DFT results

1. FeCu (P4/mmm), (110) surface, 7.0 Å film: DFT-PBEsol net magnetization 1.36 μ_B/atom
2. B2 iron monoaluminide, (110)-oriented surface, thickness t = 4.1 Å: DFT (LDA) net magnetization 1.14 μ_B/atom
3. matlockite-type samarium oxychloride, (100)-oriented surface, thickness t = 3.9 Å: DFT-r2SCAN net magnetization 1.67 μ_B/atom
4. orthorhombic barium nickel fluoride (BaNiF4) (Cmc2_1, #36): DFT-PBE net magnetization 0.33 μ_B/atom